Computed values

We ran DFT-PBEsol on interstitial B at the 1/2⟨110⟩ edge dislocation in Ir in Fm-3m (Burgers vector 1/2⟨110⟩, line along ⟨112⟩, glide plane (111), one defect per 9.4 Å of line) and found that its B nearest-neighbour distance in bulk is 2.05 angstrom and its Löwdin atomic charge on B (bulk) is -0.85 e.

When B on C's site at the Si core of the Frank partial of vacancy type in SiC in P63mc (4H polytype, Burgers vector 1/4[0001], line along ⟨11-20⟩, fault plane (0001), lowest core structure found, one defect per 12.3 Å of line) is calculated with DFT-r2SCAN, the B nearest-neighbour distance at the dislocation core (q = -1) is 1.96 angstrom, the Loewdin partial charge of the boron atom at the dislocation core, for overall defect charge -1 is -1.01 e, the distance from the dislocation core center to the most stable site, q = -1 is 2.8 angstrom and the ΔV/V (Voronoi) of its most favorable site in the clean core (q = -1) is 19.3 %.

We ran DFT-r2SCAN on B_i at the Lomer dislocation in Si in Fd-3m (Burgers vector 1/2⟨110⟩, line along ⟨110⟩, glide plane (001), core structure: 5/7 ring, one defect per 15.4 Å of line) (remark: the crystal between the cell's cores is strongly sheared) and found that its d_NN(B), bulk, q = +1 is 2.02 angstrom and its net charge on the boron atom from Löwdin population analysis, for the bulk defect with total charge +1 is -0.68 e.

When boron replacing germanium at the Shockley partial of 30° character in Ge in Fd-3m (Burgers vector 1/6⟨112⟩, line along ⟨110⟩, glide plane (111), core structure: glide set, with its core atoms paired along the line, one defect per 16.1 Å of line) is calculated with DFT-r2SCAN, the B nearest-neighbour distance at the dislocation core (q = -1) is 2.09 angstrom, the Loewdin partial charge of the boron atom at the dislocation core, for overall defect charge -1 is -0.60 e, the distance from the dislocation core center to the most stable site, q = -1 is 4.3 angstrom and the ΔV/V (Voronoi) of its most favorable site in the clean core (q = -1) is -4.8 %.